Simulation summary

Mn2Pt9Sn in P4/mmm, 119Sn Mössbauer spectrum by DFT (r2SCAN) => δ_IS (Sn, rel. to CaSnO3 or SnO2) 1.39 mm/s, quadrupole splitting (QS) at the Sn site -0.13 mm/s, electric field gradient V_zz at Sn 1.62 ×10²¹ V/m², η_Q(Sn) 0.00
Ba2Mo2N5 in C2/m by DFT (r2SCAN) => CIE 1976 lightness 61, a* value 0.00, CIELAB b* (+ yellow, − blue) 3, chroma C* 3